First-principles data

otherwise Cl-passivated Si(001)-2×1 surface, reaction GeH3CH3(g) → GeH2CH3* + H* (dissociative adsorption) at the two atoms of one dimer (bare Si and bare Si), 2.36 nm² cell
functional: transition-state theory on HSE06-D3(BJ)//r2SCAN+rVV10
remark: r2SCAN+rVV10 missed its lab check on barriers
log rate (base 10, s⁻¹ per free site) with the gas at 1 Torr as the initial state, at 1000 °C: 4.3
log10 k_ads→TS (k in s⁻¹) at 400 °C: 10.8
log10 k_ads→TS (k in s⁻¹) at 600 °C: 11.2
log10 k_ads→TS (k in s⁻¹) at 800 °C: 11.5
log10 k_ads→TS (k in s⁻¹) at 1000 °C: 11.7

Si0.5Ge0.5(100)-2×1 with one Cl saturating the dangling bond of each dimer atom, etch step (*Ge)(*Si)(*SiCl)GeCl + Cl2(g) → (*Si)(*SiCl)GeCl2 + *GeCl (Cl2 breaking the Ge-Ge back bond), at the Ge that starts bonded to Cl at 2.16, Si at 2.40, Si at 2.47 and Ge at 2.44 Å, whose 2.44 Å bond breaks, 1.22 nm² cell
functional: transition-state theory on HSE06-D3(BJ)//r2SCAN+rVV10
remark: r2SCAN+rVV10 missed its lab check on barriers; a lower path may exist; one random arrangement of the alloy
log10 of the rate of passage through the TS in s⁻¹ per free site from the gas-phase reactant at 1 Torr and 25 °C: -22.5
log10 of the rate of passage through the TS in s⁻¹ per free site from the gas-phase reactant at 1 Torr and 250 °C: -12.0
log10 of the rate of passage through the TS in s⁻¹ per free site from the gas-phase reactant at 1 Torr and 600 °C: -6.3
log10 of the elementary-step rate constant in s⁻¹ from the adsorbed state at T = 25 °C: -15.9
log10 of the elementary-step rate constant in s⁻¹ from the adsorbed state at T = 250 °C: -4.3

otherwise H-covered 4H-SiC(000-1) with bilayer steps, reaction SiCl3CH3(g) → SiCl2CH3* + Cl* (dissociative adsorption; SiCl2CH3 goes to the C atom and Cl to the Si atom) at an atom of a step's edge and the lower terrace's nearest (bare Si and bare C), 2.62 nm² cell
functional: transition-state theory on r2SCAN+rVV10
remark: this method missed its lab check on barriers
log rate (base 10, s⁻¹ per free site) with the gas at 1 Torr as the initial state, at 1100 °C: 0.0
log rate (base 10, s⁻¹ per free site) with the gas at 1 Torr as the initial state, at 1350 °C: 0.2
log rate (base 10, s⁻¹ per free site) with the gas at 1 Torr as the initial state, at 1600 °C: 0.3
log10 k_ads→TS (k in s⁻¹) at 1100 °C: 9.4
log10 k_ads→TS (k in s⁻¹) at 1350 °C: 9.7
log10 k_ads→TS (k in s⁻¹) at 1600 °C: 10.0

β-phase Si3N4(0001) at coverages of 6.0 NH2 nm⁻² and 6.0 NH nm⁻², reaction N-SiH2(NEt2)* + NH2 → N-SiH(NEt2)* + NH3 (hydrogen abstraction by a radical; following N-H* + SiH2(NEt2)2 → N-SiH2(NEt2)* + HNEt2; the grafted Si is bonded to one NH of the surface), 1.50 nm² cell
functional: transition-state theory on HSE06-D3(BJ)//r2SCAN+rVV10 with a CCSD(T) cluster correction
remark: not checked against measurements
lg(r/s⁻¹) per vacant site for reaction from the gas phase at 100 °C and 1 Torr: 3.0
lg(r/s⁻¹) per vacant site for reaction from the gas phase at 200 °C and 1 Torr: 3.1
lg(r/s⁻¹) per vacant site for reaction from the gas phase at 300 °C and 1 Torr: 3.2
lg(r/s⁻¹) per vacant site for reaction from the gas phase at 400 °C and 1 Torr: 3.2
log10 surface reaction rate constant (s⁻¹, from the adsorbed state, 100 °C): 9.3
log10 surface reaction rate constant (s⁻¹, from the adsorbed state, 200 °C): 9.7